## InAlP₂ (P-4m2) with 3.12% of the P sites occupied by Se (6.8×10²⁰ cm⁻³), ordered alloy, periodic dopants in charge state q = 0, undoped lattice parameters from r2SCAN, w/o SOC
LAK on r²SCAN geometries results
remark: not checked against measurements
shift of the valence band edge on doping (aligned at the host's cores): -0.055 eV
spectral weight kept by the valence band edge: 99 %
share of the valence band edge on Se: 1.4 %
shift of the conduction band edge on doping (aligned at the host's cores): -0.049 eV
spectral weight kept by the conduction band edge: 95 %
share of the conduction band edge on Se: 2.2 %

## P42/nmc tetragonal HfO₂ containing 6.25% lanthanum and 3.12% tungsten on the metal sites, stress-free, Hf₂₉La₂WO₆₄ SQS supercell, one configuration
r²SCAN+rVV10 results
remark: this method missed its lab check; the tetragonal cell is distorted, and is tetragonal only on average
mean static permittivity (at fixed strain): 47.1
lowest principal static permittivity (at fixed strain): 22.0
middle principal static permittivity (at fixed strain): 43.2
highest principal static permittivity (at fixed strain): 76.3